First-principles data

orthorhombic cesium permanganate; HSE06; theoretical largest eigenvalue gap in the neighborhood of the Fermi level 3.710 eV; theoretical energy gap between occupied and unoccupied states 3.710 eV
GaAlNAs (P2221), (110) surface, 10.7 Å film; r²SCAN+rVV10; electron affinity 4.6 eV
HfAu5 (Cmmm); LDA (remark: doubtful: it includes the strain energy of another functional's geometry); enthalpy of formation -0.3 eV/atom
Pt4SSe5Te2 (P1), neutral S-on-Pt antisite (site 4 of 4), 24-atom supercell, referenced to the pure elements; rev-vdW-DF2 (remark: doubtful: it includes the strain energy of another functional's geometry); defect formation energy 1.7 eV
Pt13Ag3 (Amm2), Zn-for-Ag substitution (next to 1 Ag and 11 Pt), on 1 of 6 sublattice sites; PBEsol; mean density of states in a window of roughly ±0.4 eV centred on E_F 1.157 states/eV per atom
Zr2InAl (I4/mmm); r²SCAN; mean density of states in a window of roughly ±0.4 eV centred on E_F 0.619 states/eV per atom
PdAu3Cu2In3 (P-62m); N12; mean density of states in a window of roughly ±0.4 eV centred on E_F 0.346 states/eV per atom
BaHfSe3 (Cmcm), (001) surface, 10.4 Å film; PET-MAD-S 1.6 (machine-learned potential); surface energy γ 0.4 J/m^2
CsYbS2 (R-3m); PET-OMat-S (machine-learned potential); enthalpy of formation -1.8 eV/atom
CdHgZnTe3 (P3m1), neutral Zn-on-Hg antisite (site 1 of 2), 36-atom supercell, referenced to the pure elements; r²SCAN; defect formation energy -0.7 eV
La3In2Ga (10-10) (P-3m1), 4.7 Å thick layer; HSE06; mean density of states in a window of roughly ±0.2 eV centred on E_F 0.617 states/eV per atom
Au4In3SnSb4 (Cm), Ga substituting for In (next to 4 Au, 3 Sb and 3 Sn), 1 in 9; PBEsol; mean density of states in a window of roughly ±0.4 eV centred on E_F 0.363 states/eV per atom
Au3Sn4 (100) (C2/m), 7.5 Å thick layer; HSE06 (remark: doubtful: it includes the strain energy of another functional's geometry); surface energy γ 0.7 J/m^2
SrAg2Zn2 (P4/nmm), (100) surface, 4.5 Å film; HISS; theoretical band-gap energy 0.0 eV
Cs2PdI2Cl4 (100) (I4/mmm), 16.1 Å thick layer; HSE06; ionisation energy 7.1 eV
BaLa2S4 (Cmcm), neutral S vacancy defect (next to 3 La), 28-atom supercell, referenced to the pure elements; PBEsol; defect formation energy 4.1 eV
NbS2H, P-for-S substitution in a sheet, on 1 of 18 sublattice sites; PBEsol; net spin magnetisation per cell 1 Bohr magnetons; largest local magnetic moment (spin contribution) 0.203 Bohr magnetons
Ba3SrNb2O9 (P-3m1), Re-for-Nb substitution, with 16.7% rhenium; LDA; net spin magnetisation per cell 2 Bohr magnetons; largest local magnetic moment (spin contribution) 1.141 Bohr magnetons
Sr2CdSb2 (Cmc21), (110) surface, 9.1 Å film; HSE06; theoretical direct band gap 1.250 eV
delafossite CuAlO2 (R-3m), Ga substituting for Al, 1 in 7; r²SCAN; unit-cell edge length a 2.863 Å; unit-cell parameter c 16.97 Å; average distance from the dopant site to its 6 nearest neighbors 1.970 Å; relative change in volume per atom 1.437 %
Ca2Ag6Zn (10-10) (P-3m1), 10.1 Å thick layer; PBEsol+D3 (remark: doubtful); mean density of states in a window of roughly ±0.2 eV centred on E_F 0.421 states/eV per atom
ScAg5 (P4/mmm), Li substituting for Ag (next to 9 Ag and 1 Sc), 1 in 20; HSE12s; mean density of states in a window of roughly ±0.4 eV centred on E_F 0.354 states/eV per atom
YSc4AlN6 (Pm), Sn-for-Sc substitution (site 4 of 4), on 1 of 16 sublattice sites; r²SCAN; substitution energy E_sub 5.3 eV
NbGe2 (P3212), Bi substituting for Ge, 1 in 18; r²SCAN+rVV10; mean density of states in a window of roughly ±0.4 eV centred on E_F 0.341 states/eV per atom
Ti3Cu (P4/mmm), neutral Ti vacancy defect (next to 4 Cu and 8 Ti), 32-atom supercell, Cu-rich conditions; PBEsol; defect formation energy 2.3 eV
SrZn2Al2, (100) thin film, ca. 8 Å thick, in the ordered crystal's own setting; PBEsol (remark: doubtful); mean density of states in a window of roughly ±0.2 eV centred on E_F 0.468 states/eV per atom
Y5Ru4Ga (P4/mmm), neutral Y vacancy defect (8-fold site), calculated in a cell of 40 atoms; HSE06; mean density of states in a window of roughly ±0.4 eV centred on E_F 0.524 states/eV per atom
Ag5CuSn2 (Fmm2), Ni-for-Ag substitution (site 2 of 5), on 1 of 20 sublattice sites; r²SCAN; unit-cell edge length a 9.453 Å; unit cell dimension b 11.82 Å; unit-cell parameter c 10.23 Å; average distance from the dopant site to its 12 nearest neighbors 2.858 Å; relative change in volume per atom -1.352 %
thallium aluminum molybdate (P-3m1), neutral Mo vacancy defect, calculated in a cell of 36 atoms; HISS; theoretical largest eigenvalue gap in the neighborhood of the Fermi level 3.562 eV; theoretical energy gap between occupied and unoccupied states 3.562 eV; net spin magnetisation per cell 6 Bohr magnetons; largest local magnetic moment (spin contribution) 1.953 Bohr magnetons
Zn3S2Se (Cmc21), In-for-Zn substitution (site 3 of 3), with 16.7% indium; CAM-B3LYP; theoretical largest eigenvalue gap in the neighborhood of the Fermi level 1.490 eV; theoretical energy gap between occupied and unoccupied states 0.000 eV
Y4TaN5 (I4), (110) surface, 15.8 Å film; HSE06; WF 2.6 eV
Ti2MoAl (P4/mmm), (110) surface, 11.4 Å film; HSEsol+SOC; WF 4.6 eV